At the PBE+D3(BJ) level, ZrPtSe$_4$ [P2/m, No. 10] (+1.12% [001]/[010] shear strain) shows a strain-induced change in total energy of 0.220 meV/atom and a shear stress τ of 0.320 GPa. At the PET-OMAD-S+D3(BJ) (machine-learned potential) level, rutile TiO2 [P42/mnm] (+3.6% shear strain between [110] and [001]) shows a strain-induced change in total energy of 4.862 meV/atom and a shear stress τ of 4.241 GPa. According to CHGNet 0.3.0 (machine-learned potential), HfNiSi$_2$ [Pmn2$_1$, No. 31] (under biaxial strain of +1% in the (001) plane) has a strain-induced change in total energy of 1.426 meV/atom and a mean in-plane stress (negative in compression) of 1.394 GPa. According to LAK, hexagonal cadmium(II) selenide (+3% [0001] uniaxial strain) has a strain-induced change in total energy of 5.508 meV/atom and a stress along the uniaxial loading direction (positive for tension) of 1.906 GPa. At the PET-OMAD-S+D3(BJ) (machine-learned potential) level, HfZr$_2$SnS$_8$ [C2/m, No. 12] (+3% (001) biaxial strain, out-of-plane dimension fixed) shows a strain-induced change in total energy of 12.82 meV/atom and a mean in-plane stress (negative in compression) of 3.047 GPa. According to MACE-MPA-0 (machine-learned potential), CoNiSi$_4$ [P4/mmm, No. 123] (under uniaxial strain of -2.25% in the [100] direction, other dimensions fixed) has a strain-induced change in total energy of 6.556 meV/atom and a stress along the uniaxial loading direction (positive for tension) of -7.279 GPa. According to r²SCAN, rock-salt magnesium telluride (under biaxial strain of +0.5% in the (001) plane) has a strain-induced change in total energy of 0.352 meV/atom and a mean in-plane stress (negative in compression) of 0.520 GPa. At the PET-OMat-S (machine-learned potential) level, MgAl2CGe [P3m1] (+2.4% uniaxial strain along [0001], other dimensions held) shows a strain-induced change in total energy of 2.765 meV/atom and a stress along the uniaxial loading direction (positive for tension) of 2.362 GPa. According to PET-OMat-S (machine-learned potential), CuAu-ordered InGaP$_2$ [P$\bar{4}$m2, No. 115] (+0.75% [110] uniaxial strain) has a strain-induced change in total energy of 0.304 meV/atom and a stress along the uniaxial loading direction (positive for tension) of 0.533 GPa. According to PET-MAD-S 1.6 (machine-learned potential), Pt$_5$InP [P4/mmm, No. 123] (under biaxial strain of +1% in the (110) plane) has a strain-induced change in total energy of 3.123 meV/atom and a mean in-plane stress (negative in compression) of 3.212 GPa. At the EAM (force field) level, PdAuPb$_4$ [I422, No. 97] (+2.4% (001) biaxial strain, out-of-plane dimension fixed) (remark: doubtful: it relaxed to a cell whose proportions differ from the given one's by over 8%) shows a strain-induced change in total energy of 9.920 meV/atom and a mean in-plane stress (negative in compression) of 2.446 GPa. At the PET-OMAD-S+D3(BJ) (machine-learned potential) level, Cd$_2$Zn$_3$Se$_4$Te [Imm2, No. 44] (under biaxial strain of +3% in the (001) plane) shows a strain-induced change in total energy of 7.366 meV/atom and a mean in-plane stress (negative in compression) of 1.546 GPa. At the DFT-LDA level, Sn2AsBr [Amm2] (+3% uniaxial strain along [100]) shows a strain-induced change in total energy of 3.042 meV/atom and a stress along the uniaxial loading direction (positive for tension) of 1.367 GPa. At the PET-OMAD-S+D3(BJ) (machine-learned potential) level, Li$_2$GaAlO$_4$ [C2/m, No. 12] (under biaxial strain of -1.5% in the (010) plane) shows a strain-induced change in total energy of 3.845 meV/atom and a mean in-plane stress (negative in compression) of -5.150 GPa. According to PET-OMAD-S+D3(BJ) (machine-learned potential), ZrPtS$_4$ [P2/m, No. 10] (-1% [010] uniaxial strain) has a strain-induced change in total energy of 0.727 meV/atom and a stress along the uniaxial loading direction (positive for tension) of -1.327 GPa. At the GGA-PBE level, CaMgF$_4$ [Cmmm, No. 65] (under uniaxial strain of +3.6% in the [100] direction, other dimensions fixed) shows a strain-induced change in total energy of 7.527 meV/atom and a stress along the uniaxial loading direction (positive for tension) of 5.272 GPa.